| Crystal | Space group | System | Functional | Remark | Result |
|---|---|---|---|---|---|
| MgYSn2 | P4/mmm | - | GGA-PBEsol | - | DOS within ~0.2 eV of EF 0.468 states/eV per atom; mean magnitude of the group velocity on the Fermi surface 6.899 10⁵ m/s |
| Ni2Te | Cmcm | (010) biaxial strain, ε = +1% | r2SCAN+rVV10 | - | DOS within ~0.2 eV of EF 1.068 states/eV per atom; strain-induced change in total energy 1.027 meV per atom; direction-averaged in-plane stress σip (positive for tension) 0.851 GPa |
| YAg3P | P4mm | at the lattice parameters of YPt3P | r²SCAN | - | DOS within ~0.2 eV of EF 0.335 states/eV per atom; Drude ħω_p (rms average over x, y and z) 4.523 eV; unscreened plasma energy in the basal plane 4.406 eV; c-axis unscreened plasma energy 4.747 eV; direction-averaged ρλ 17.00 10⁻¹⁶ Ω m²; basal-plane ρλ 16.13 10⁻¹⁶ Ω m² |
| LiY2Ag | P4/mmm | - | LDA | - | DOS within ~0.2 eV of EF 0.894 states/eV per atom; mean magnitude of the group velocity on the Fermi surface 3.310 10⁵ m/s |
| Fe4HfSi3 | P4/mmm | (001) biaxial strain, ε = -3% | optB88-vdW | doubtful: the average over energy may be far from the value at the Fermi level itself, and can even change the other way | DOS within ~0.2 eV of EF 0.364 states/eV per atom |
| β-Sn | I4_1/amd | - | TPSS | - | DOS within ~0.2 eV of EF 0.472 states/eV per atom; mean magnitude of the group velocity on the Fermi surface 12.77 10⁵ m/s |
| Pt2Au3 | R-3m | (0001) biaxial strain, ε = +2% | HSEsol | - | DOS within ~0.2 eV of EF 0.349 states/eV per atom; direction-averaged in-plane stress σip (positive for tension) 6.015 GPa |
| Au2Ag3 | C2/m | - | HSE12s | - | DOS within ~0.2 eV of EF 0.226 states/eV per atom |
| NbNi6Al | P-6m2 | - | HSE | - | DOS within ~0.2 eV of EF 0.205 states/eV per atom |
| Li2B | R-3m | at the lattice parameters of Mg2B | BLYP | - | DOS within ~0.2 eV of EF 0.285 states/eV per atom |
| Al2HfN | Immm | - | v2-sregTM | - | DOS within ~0.2 eV of EF 0.238 states/eV per atom; mean magnitude of the group velocity on the Fermi surface 6.262 10⁵ m/s |
| 3R-TaS2 | R3m | +2% biaxial strain in the (0001) plane, other dimensions held | MS-PBEl | - | DOS within ~0.2 eV of EF 0.803 states/eV per atom; mean magnitude of the group velocity on the Fermi surface 2.503 10⁵ m/s |
| RuN2 | Pnnm | uniaxially strained by +4.5% along [001] | LDA | doubtful: the average over energy may be far from the value at the Fermi level itself, and can even change the other way | DOS within ~0.2 eV of EF 0.472 states/eV per atom |
| AgSn2Sb | R3m | - | r²SCAN | - | DOS within ~0.2 eV of EF 0.473 states/eV per atom; mean magnitude of the group velocity on the Fermi surface 8.737 10⁵ m/s; Drude ħω_p (rms average over x, y and z) 6.762 eV; unscreened plasma energy in the basal plane 5.663 eV; c-axis unscreened plasma energy 8.545 eV; direction-averaged ρλ 11.30 10⁻¹⁶ Ω m² |
| PdB | I41/amd | - | HSE | - | DOS within ~0.2 eV of EF 0.116 states/eV per atom |
| Zr3PdCu2Al3 | P-62m | - | MS2 | - | DOS within ~0.2 eV of EF 0.485 states/eV per atom |
| La3ZnIn2 | P4/mmm | - | r²SCAN | - | DOS within ~0.2 eV of EF 0.799 states/eV per atom; GH 25.21 GPa; VRH Young's modulus 64.62 GPa; elastic modulus C11 68.77 GPa; elastic modulus C12 36.50 GPa; elastic modulus C13 41.79 GPa |
| Cu4Si | I4/m | uniaxially strained by +1.5% along [001] | r²SCAN | - | DOS within ~0.2 eV of EF 0.251 states/eV per atom; strain-induced change in total energy 0.831 meV per atom; axial stress under uniaxial loading (tensile positive) 1.692 GPa |
| Nb2W3 | R-3m | - | OFR2 | - | DOS within ~0.2 eV of EF 0.496 states/eV per atom |
| Ag5Sn | R32 | - | r2SCAN+D3(BJ)-ATM | - | DOS within ~0.2 eV of EF 0.268 states/eV per atom |
| Pd5IrAg2 | P2/m | - | optB86b-vdW+SOC | - | DOS within ~0.2 eV of EF 1.142 states/eV per atom |
| Ti4MoIr3 | P4/mmm | - | HSE | - | DOS within ~0.2 eV of EF 0.637 states/eV per atom |
| Co3Si | P6_3/mmc | (10-10) biaxial strain, ε = +2% | GGA-PBEsol | - | DOS within ~0.2 eV of EF 1.189 states/eV per atom; strain-induced change in total energy 12.83 meV per atom; direction-averaged in-plane stress σip (positive for tension) 9.770 GPa |
| TaVCo2Sb2 | P-4m2 | - | optB86b-vdW+SOC | - | DOS within ~0.2 eV of EF 0.849 states/eV per atom; maximum local spin moment 1.766 μ_B; maximum absolute local orbital moment 0.033 μ_B |